Simulation summary

amorphous HfO₂ slab, bare before O was replaced by 2 Br at 2.5 per nm², recoil ejection of Hf from the surface, kick along the outward normal to the Hf atom, which has 3 Hf-O and 4 Hf-Br bonds to the surface and lies 1.62 Å below the highest atom, 1.19 nm² cell at 0 K, one trajectory after a recoil of 12.24 eV, the departing fragment being the kicked atoms with any ligands that hung on them, less any that have broken away by r²SCAN molecular dynamics (remark: may be off, as the trajectory didn't conserve energy well; a learned potential made the glass) → sphere-projected magnetic moment of the leaving fragment at 15.48 fs 0.00 Bohr magnetons, sphere-projected magnetic moment of the leaving fragment at 32.93 fs 0.00 Bohr magnetons, sphere-projected magnetic moment of the leaving fragment at 53.93 fs 0.00 Bohr magnetons, sphere-projected magnetic moment of the leaving fragment at 86.93 fs 0.00 Bohr magnetons, sphere-projected magnetic moment of the leaving fragment at 143.93 fs 0.00 Bohr magnetons, sphere-projected magnetic moment of the leaving fragment at 275.92 fs 0.00 Bohr magnetons